Calculated properties

Within r2SCAN+U, Ba3MnSn2O9 [P-3m1] (at 600 K) is found to have a cubic-to-harmonic force ratio in percent at classical thermal displacements of 22, a percent 4-phonon contribution to τ⁻¹ of heat-carrying phonons of 10 and a percentage of κ$_{lat}$ carried by phonon coherences of 19.
Within r2SCAN+rVV10, CsHo$_2$Ag$_3$Te$_5$ [No. 63] (temp. 300 K) is found to have a cubic-to-harmonic force ratio in percent at classical thermal displacements of 24, a percent 4-phonon contribution to τ⁻¹ of heat-carrying phonons of 14 and a percentage of κ$_{lat}$ carried by phonon coherences of 24.
Within r2SCAN, Dy$_3$NiGaS$_7$ [No. 173] (temp. 600 K) is found to have a cubic-to-harmonic force ratio in percent at classical thermal displacements of 26, a percent 4-phonon contribution to τ⁻¹ of heat-carrying phonons of 10 and a percentage of κ$_{lat}$ carried by phonon coherences of 25.
Ge2O3 [R-3] (at 600 K) was studied in r2SCAN+rVV10, where its cubic-to-harmonic force ratio in percent at classical thermal displacements equals 19, its percent 4-phonon contribution to τ⁻¹ of heat-carrying phonons equals 6 and its percentage of κ$_{lat}$ carried by phonon coherences equals 4.
ReAlGe [No. 107] (temp. 300 K) was studied in r2SCAN, where its cubic-to-harmonic force ratio in percent at classical thermal displacements equals 12, its percent 4-phonon contribution to τ⁻¹ of heat-carrying phonons equals 5 and its percentage of κ$_{lat}$ carried by phonon coherences equals 0.00.
delta-Y$_2$Si$_2$O$_7$ [No. 62] (temp. 300 K) was studied in r2SCAN, where its cubic-to-harmonic force ratio in percent at classical thermal displacements equals 13, its percent 4-phonon contribution to τ⁻¹ of heat-carrying phonons equals 3 and its percentage of κ$_{lat}$ carried by phonon coherences equals 8.
Within r2SCAN, Ca$_{11}$Fe$_2$N$_{10}$ [No. 8] (temp. 300 K) is found to have a cubic-to-harmonic force ratio in percent at classical thermal displacements of 17, a percent 4-phonon contribution to τ⁻¹ of heat-carrying phonons of 6 and a percentage of κ$_{lat}$ carried by phonon coherences of 16.
Within r2SCAN, CuSi2P3 [Imm2] (at 600 K) is found to have a cubic-to-harmonic force ratio in percent at classical thermal displacements of 23, a percent 4-phonon contribution to τ⁻¹ of heat-carrying phonons of 12 and a percentage of κ$_{lat}$ carried by phonon coherences of 1.
Within r2SCAN+U, Sr3LaMnCrO8 [Amm2] (at 300 K) is found to have a cubic-to-harmonic force ratio in percent at classical thermal displacements of 13, a percent 4-phonon contribution to τ⁻¹ of heat-carrying phonons of 9 and a percentage of κ$_{lat}$ carried by phonon coherences of 6.
Y$_4$C$_3$ [No. 220] (temp. 300 K) was studied in r2SCAN, where its cubic-to-harmonic force ratio in percent at classical thermal displacements equals 14, its percent 4-phonon contribution to τ⁻¹ of heat-carrying phonons equals 27 and its percentage of κ$_{lat}$ carried by phonon coherences equals 16.
Zn$_3$Mn$_9$O$_{16}$ [No. 115] (temp. 600 K) was studied in r2SCAN+U, where its cubic-to-harmonic force ratio in percent at classical thermal displacements equals 23, its percent 4-phonon contribution to τ⁻¹ of heat-carrying phonons equals 11 and its percentage of κ$_{lat}$ carried by phonon coherences equals 11.
BaGaAlSe$_4$ [No. 125] (temp. 600 K) was studied in r2SCAN+rVV10, where its cubic-to-harmonic force ratio in percent at classical thermal displacements equals 25, its percent 4-phonon contribution to τ⁻¹ of heat-carrying phonons equals 13 and its percentage of κ$_{lat}$ carried by phonon coherences equals 9.